DFT results

vdW-DF3-opt2 run on trigonal IrAg2CuAl4 (P3m1, no. 156) finished: density of states within about 0.2 eV of the Fermi level = 0.232 states/eV per atom
r²SCAN run on rhombohedral KTlI2 (R3m, no. 160), +1.5% [11-20] uniaxial strain finished: volume = 45 Å³ per atom
HSE06+D3(BJ) run on monoclinic PdSnS4 (C2/m, no. 12) finished: computed band gap = 1.0 eV
mBEEF run on tetragonal IrPt3 (P4/mmm, no. 123) finished: volume = 14 Å³ per atom
HSE06 run on Mo6CuAg (Pm-3) finished: energy of formation = 0.4 eV per atom
HSE06 run on thortveitite-type scandium pyrogermanate, ε_biax = +1.5% in the (100) plane finished: computed band gap = 6.2 eV
MACE-MPA-0 (machine-learned potential) run on trigonal Al3NPAs (P3m1, no. 156), 4 GPa finished: volume = 17 Å³ per atom
optB88-vdW run on chalcopyrite silver gallium sulfide (I-42d, no. 122), under biaxial strain of +3% in the (110) plane, other dimensions fixed finished: computed band gap = 0.8 eV [measured: unstrained AgGaS2 (chalcopyrite, I-42d): band gap = 2.6 eV (direct, approximate)]
N12 run on CaAlSi (P4/nmm) finished: bulk modulus = 62 GPa
r²SCAN run on cubic Rb2SCl6 (Fm-3m, no. 225), -0.5% [111] uniaxial strain finished: volume = 27 Å³ per atom
r²SCAN run on orthorhombic Ti2MoPd3Ge3 (Amm2, no. 38) (remark: doubtful) finished: electron-phonon coupling constant λ = 0.806, electrons' mean free path at 300 K = 0.902 nm
LDA run on tetragonal BeCd3Se4 (I-42m, no. 121) finished: computed smallest direct gap = 0.840 eV
optB88-vdW run on orthorhombic TiRh5 (Cmmm, no. 65) finished: volume = 14 Å³ per atom
HSE06 run on tetragonal Rb2Mg2H4ClF (I4/mmm, no. 139) finished: computed smallest direct gap = 3.093 eV
B3LYP run on monoclinic AuNO2F6 (P2/m, no. 10), 1.5 GPa finished: computed smallest direct gap = 4.346 eV
r²SCAN+rVV10 run on monoclinic Ca2PbBr6 (C2/m, no. 12) (remark: doubtful) finished: mean electron mass = 0.85 electron masses